Calculated properties

non-crystalline (Al2O3)0.194(SnO2)0.387(ZnO)0.323(In2O3)0.097 by r²SCAN+rVV10 (remark: a learned potential made the glass) -> mass per unit volume 5.529 g cm⁻³, E 124 GPa, ⟨CN_cation⟩ 5.10, average distance between bonded atoms 1.999 Å, E_form -2.15 eV per atom
non-crystalline (SiO2)0.639(Al2O3)0.259(B2O3)0.102 by r²SCAN+rVV10 (remark: a learned potential made the glass) -> mass per unit volume 2.364 g cm⁻³, E 73.1 GPa, ⟨CN_cation⟩ 3.92, average distance between bonded atoms 1.657 Å, E_form -2.95 eV per atom